Formula; Space group; Case; Method; Remark; Result
YNbSi; I4/mmm; -; PET-OMat-S (machine-learned potential); -; wavenumber of the lowest-lying optical phonon at the Brillouin zone centre (negative if imaginary) 122.4 cm⁻¹
TaRh₂(001) slab; Pnma; 4.1 Å film; PET-OMAD-S (machine-learned potential); -; surface energy 2.5 J m⁻²
tetragonal Pt₃Al; P4/mbm; substitutional Sn impurity at the Pt site (site 3 of 3), 1 in 24; vdW-DF3-opt2; -; D(E) averaged from about 0.4 eV below to about 0.4 eV above EF 0.420 states/eV per atom
Nb₃VAu₂; Amm2; -; DFT (r2SCAN); -; mean interatomic distance between vanadium and its 12 nearest neighbouring atoms 2.886 Å
La₄Pd₂Ag₅(001) slab; P2/m; 8.9 Å film; vdW-DF-cx; -; vacuum work function 3.5 eV
LaScNiP2; P63mc; -; hybrid DFT (HSE06); doubtful: the gap is so narrow that the bands may be crossed or inverted; computed VBM–CBM gap 0.1 eV
SrLaAg₂Ge₂; P-3m1; neutral La interstitial, 24-atom cell; hybrid DFT (HSE06); -; D(E) averaged from about 0.4 eV below to about 0.4 eV above EF 0.160 states/eV per atom
WMoAl₂N₄; P3m1; -; DFT (r2SCAN); -; computed VBM–CBM gap 0.0 eV